Compound & Space group & Theory & Remark & Highest phonon wavenumber at q = 0 (without LO–TO splitting) [cm⁻¹] \\
\hline
tetragonal Ta$_{5}$Mo$_{4}$Co & P4/mmm & EAM (force field) & without LO-TO splitting & 213 \\
cubic WPt$_{12}$ & Im$\bar{3}$ & PBEsol & without LO-TO splitting & 194 \\
orthorhombic MnFe$_{5}$Co$_{2}$ & Cmm2 & PBEsol & without LO-TO splitting & 330 \\
monoclinic Ba$_{2}$SnTe$_{3}$ & C2/c & PET-OMAD-S (machine-learned potential) & without LO-TO splitting & 115 \\
monoclinic In$_{6}$TeS$_{2}$Se$_{3}$ & Cm & PET-OMAD-S+D3(BJ) (machine-learned potential) & without LO-TO splitting & 292 \\
cubic BaCaZnIn & F$\bar{4}$3m & PET-OMat-S (machine-learned potential) & without LO-TO splitting & 123 \\
trigonal CsAgTeCl$_{6}$ & P312 & PBEsol & without LO-TO splitting & 274 \\
tetragonal MgBeZn$_{2}$O$_{4}$ & I$\bar{4}$2m & PBEsol & without LO-TO splitting & 658 \\
cubic Ti$_{6}$Sn$_{2}$O & Fm$\bar{3}$m & PBEsol & without LO-TO splitting & 458 \\
hexagonal Ti$_{3}$Co$_{2}$Al$_{3}$ & P$\bar{6}$2m & PET-OMat-S (machine-learned potential) & without LO-TO splitting & 366 \\
FePd6Au5 & Cmmm & r²SCAN & without LO-TO splitting & 191 \\
rhombohedral CsRbAuCl & R3m & PBEsol & without LO-TO splitting & 114 \\
monoclinic Ag$_{2}$CdSiS$_{3}$Te & Cm & PET-OMat-S (machine-learned potential) & without LO-TO splitting & 472 \\
tetragonal La$_{4}$InTe$_{3}$ & I4/mmm & PBEsol & without LO-TO splitting & 150 \\
orthorhombic In$_{3}$AsSSe$_{2}$ & Pmn2$_{1}$ & PBEsol & without LO-TO splitting & 301 \\
tetragonal Ni$_{5}$AlSe$_{2}$ & I4/mmm & rVV10 & without LO-TO splitting & 319 \\
monoclinic Ta$_{2}$Nb$_{4}$CN$_{5}$ & C2/m & PBEsol & without LO-TO splitting & 738 \\
Sc3Cu3SiGe2 & P-62m & PBEsol & without LO-TO splitting & 312 \\
monoclinic ScBiSb$_{2}$Se$_{6}$ & Cm & rVV10 & without LO-TO splitting & 223 \\
hexagonal ZrCo$_{6}$Si$_{6}$ & P6/mmm & MACE-MPA-0 (machine-learned potential) & without LO-TO splitting & 418 \\
AgP3O8 & C2/m & MACE-MPA-0 (machine-learned potential) & without LO-TO splitting & 1186 \\
orthorhombic Ag$_{2}$SnSe$_{3}$ & Cmc2$_{1}$ & PBEsol & without LO-TO splitting & 238 \\
Sr2PtIn6 & P-3m1 & PET-OMat-S (machine-learned potential) & without LO-TO splitting & 154 \\
NbNi2 & I4/mmm & PBEsol & without LO-TO splitting & 243 \\